DFT results

compound	case	method	remark	total energy of the capacitor minus that of its polar-film counterpart [meV per formula unit]	interface and electrostatic-field part of the energy difference from the polar capacitor [J/m^2]
monoclinic P21/c Hf0.5Zr0.5O2 (001) film sandwiched between short-circuited Pt(110) electrodes	8 cation planes thick, ordered alloy, clamped to the polar phase's lattice, twofold axis a along the polar phase's long axis, fcc Pt strained to fit the film, abrupt single-domain model	PBEsol on r2SCAN+rVV10 geometries	not checked against measurements; the electrode is strained by up to 5.7%; an electrode reconstructed; an electrode reconstructed in the reference capacitor	-40	0.09